TaSe2, two-dimensional crystal, two layers, parallel, Se over a deeper Se
functional: DFT-LDA
work function: 5.0 eV

NiTe, two-dimensional crystal, two layers, parallel, Te over Ni
functional: DFT-LDA
work function: 4.8 eV

InGaSSe2, two-dimensional crystal, two layers, parallel, Se over In
functional: LAK
remark: doubtful: the k-mesh, or the interpolation on it, may be too coarse
work function: 3.7 eV

HfBiTe, two-dimensional crystal
functional: DFT-LDA
work function: 4.9 eV

Ni2SnTe2, sheet, two layers, turned 180°, Te over Sn
functional: rev-vdW-DF2
work function: 5.1 eV

Co2AsTe2, sheet, two layers, turned 180°, Te over Co
functional: r2SCAN+D3(BJ)
work function: 4.7 eV

CoSe, two-dimensional crystal, two layers, turned 180°, Se over Se
functional: r2SCAN+rVV10
work function: 4.5 eV

SnGeTe2, two-dimensional crystal, two layers, parallel, Sn over a deeper Te
functional: hybrid DFT (HSE06)
remark: doubtful
work function: 5.1 eV

Ni3GeTe2, sheet, two layers, parallel, Te over Ge
functional: DFT-LDA
work function: 4.5 eV

NbSeTe, two-dimensional crystal
functional: rev-vdW-DF2
remark: doubtful
work function: 5.2 eV

PbSnSe2, two-dimensional crystal, two layers, turned 180°, Pb over Se
functional: DFT (r2SCAN)
remark: doubtful
work function: 5.4 eV